First-principles data

crystal, space group, case, method, remark, result
diamond cubic silicon, "Fd-3m, cubic", "C substitutional complexed with a Pt substitutional, charge -1, spin 1/2, about Cs symmetry, nucleus: Si with 3 Si at 2.37 Å and 1 Pt at 2.40 Å, 2.4 Å from the atom with the most spin", PBEsol on HSE06 geometries, "rough, as it's sensitive to the k-mesh; the isotropic part lacks core polarization", isotropic ²⁹Si hyperfine parameter A_iso -78.2 MHz; silicon-29 dipolar hyperfine coupling constant (A∥ − A_iso)/2 -12.7 MHz
vacuum-separated Hf0.5Zr0.5O2 (100) slab containing 6 cation planes and constructed from the non-centrosymmetric orthorhombic structure (space group Pca2_1), -, "spontaneous polarization along c, Hf/Zr/Hf/Zr plane sequence, top and bottom surfaces each with 1 H2O added per 26 Å²", one-shot HSE06 on r2SCAN+rVV10 orbitals and geometries, not checked against measurements; sensitive to the arrangement of H; the k-mesh can miss a band edge, IP of the P+ surface 7.69 eV; ionization potential of the negatively polarized surface 7.90 eV; depth of the conduction band minimum below the vacuum level of the positive polar face 2.05 eV; E_ea (negatively polarised face) 2.25 eV; computed VBM–CBM gap (counting any surface states) 5.64 eV
INT2 for Ga–P cleavage by HCl in the GaP cluster model Ga(OH)2(H2O)-PH2 in aqueous solution, -, "3 further explicit waters, etchant at 1 mol/L, its parts already together, a path on which the metal first binds the new group; at this point: with the bond whole and a new group other than water on the metal", ωB97M-V/SMD//B3LYP-D4, -, Wiberg bond order between the central Ga and the leaving P 0.46; IAO charge on the central Ga atom 1.06 e; leaving-phosphorus IAO charge 0.24 e; WBI of the newly formed Ga–Cl bond 0.78
GaCl2⁻ + OH channel of dissociative attachment to GaCl2(OH) in the gas phase, -, -, CCSD(T)//ωB97X-D3(BJ), not checked against measurements, thermodynamic threshold energy at 0 K 1.25 eV